Computed values

Crystal  Symmetry  Functional  Average volume per atom [Å^3/atom]
SnMgF<sub>6</sub>  P4/mmm, no. 123  r2SCAN meta-GGA  16
CrMo<sub>2</sub>WC<sub>4</sub>  Pmm2, no. 25  MACE-MPA-0 (machine-learned potential)  10
ordered Ba<sub>0.5</sub>Ca<sub>0.5</sub>  P4/nmm, no. 129  GGA-PBEsol  49
PdIr<sub>8</sub>  I4/mmm, no. 139  PET-MAD-S 1.6 (machine-learned potential)  14